Simulation summary

## amorphous InGaZnO4 (cooled at 3 K/ps), In atom (bonded to 5 O; to 6 O without the defect; 2.41 Å from the defect) at an O vacancy holding one H (charge +1; as H on metal; the missing O was bonded to 2 In and 1 Ga; nearest metals Ga at 1.9 Å, In at 2.0 Å, In at 2.4 Å, Ga at 3.3 Å and Zn at 3.4 Å)
LAK on r²SCAN geometries results
remark: such values missed their lab check, which had only other elements; a learned potential made the glass
¹¹⁵In quadrupolar coupling constant C_Q: -342 MHz

## amorphous In₂O₃, In atom (bonded to 6 O at 2.11 to 2.27 Å), defect-free, melt-quenched sample 1
r²SCAN with semicore states results
remark: such values missed their lab check, which had only other elements; a learned potential made the glass
¹¹⁵In quadrupolar coupling constant C_Q: -76 MHz